{"compound": "Ge₂Ni₄Si₂Zr₃", "space_group": "C2/m, No. 12", "system": "neutral H in an interstitial position (Hᵢ), 33-atom cell, from the pure elements", "method": "LDA", "remark": "doubtful: it includes the strain energy of another functional's geometry", "ΔEf [eV]": 0.13}
{"compound": "S₅Sc₅Se", "space_group": "P1̄, No. 2", "system": "(010) face, 16.4 Å film", "method": "PBEsol", "work function φ [eV]": 3.56}